{"compound": "ordered Ga0.5Al0.5Sb", "space_group": "R3m, rhombohedral", "system": "-2% (0001) biaxial strain", "method": "LDA", "average volume per atom [Å^3/atom]": 27.2}
{"compound": "Mg3Lu", "space_group": "Pm-3m, cubic", "method": "PW91", "DOS near EF (about ±0.2 eV) [states/eV per atom]": 0.781, "Fermi-surface average of vF [10⁵ m/s]": 5.412}
{"compound": "tungsten digermanide", "space_group": "P6222, hexagonal", "method": "revTPSS", "heat of formation [eV atom⁻¹]": -0.03}
{"compound": "platinum dialuminide", "space_group": "P4/mmm, tetragonal", "method": "revPBE", "DOS near EF (about ±0.2 eV) [states/eV per atom]": 0.430, "modulus of rigidity (Hill average) [GPa]": 44.56, "Hill-averaged Young's modulus [GPa]": 119.4, "elastic tensor component C11 [GPa]": 217.3, "elastic tensor component C12 [GPa]": 31.40, "elastic tensor component C13 [GPa]": 116.4}